Calculated properties

dissociation of adsorbed CH<sub>3</sub>CH<sub>2</sub>I into adsorbed C<sub>2</sub>H<sub>5</sub> and I on CO-precovered Rh(111) (9.9 CO per nm²), A = 1.01 nm²; harmonic transition-state theory on r2SCAN+rVV10//rev-vdW-DF2 (remark: the same calculation in rev-vdW-DF2 missed its lab check on clean surfaces' barriers; the slab's lower magnetic state isn't used); log10 of the forward rate constant in s⁻¹ (200 °C) 3.4; log10 of the forward rate constant in s⁻¹ (300 °C) 5.0; log10 of the forward rate constant in s⁻¹ (400 °C) 6.1; log10 of the backward rate constant in s⁻¹ (300 °C, per site at unit coverages) 2.5